According to r²SCAN, a Ga atom (bonded to 4 O; 3.61 Å from the defect) at an O vacancy with one H 2.2 Å away (charge -1; as H on metal; the missing O was bonded to 3 Ga; the metals nearest to the vacant site are Ga at 1.5 Å, Ga at 1.6 Å, Ga at 2.2 Å, In at 3.2 Å and Ga at 3.4 Å) in amorphous InGaO_x (In/Ga = 1/5) (remark: not checked against measurements; a learned potential made the glass; metals trap two of the electrons, and in HSE06 such forms are almost never as stable as charge +1; without the cell's charged background, about 0.2 eV higher per unit of positive charge; with the core hole its sign may differ) has an initial-state Ga 1s binding-energy shift (relative to its element's mean in the defect-free film) of -0.62 eV and an initial-state Ga 1s binding-energy shift (relative to the same atom without the defect) of -0.15 eV.
According to r²SCAN, a Ga atom (bonded to 5 O; 3.55 Å from the defect) at interstitial H (charge -1; as H on metal; nearest metals Zn at 1.7 Å, Zn at 1.8 Å, Ga at 3.1 Å, Zn at 3.1 Å and Ga at 3.2 Å) in a-In–Ga–Zn–O with cation ratio In:Ga:Zn = 3:2:1 (remark: not checked against measurements; a learned potential made the glass; usually not the lowest form at this charge; without the cell's charged background, about 0.2 eV higher per unit of positive charge; with the core hole its sign may differ) has an initial-state Ga 1s binding-energy shift (relative to its element's mean in the defect-free film) of 0.44 eV and an initial-state Ga 1s binding-energy shift (relative to the same atom without the defect) of -0.02 eV.